First-principles data

the study of doping limits (r2SCAN+rVV10, against HSE06's band edges) predicts that Ag2SnSe2S (space group Cmc21) has a VBM-referenced Fermi energy at the hole-doping limit of -0.06 eV. hybrid DFT (HSE06) gives NiSnO3 (space group R-3) a calculated lowest direct bandgap of 3.53 eV, a mass density of 6.75 g/cm3 and an energy relative to the most stable decomposition products of 48 meV atom⁻¹.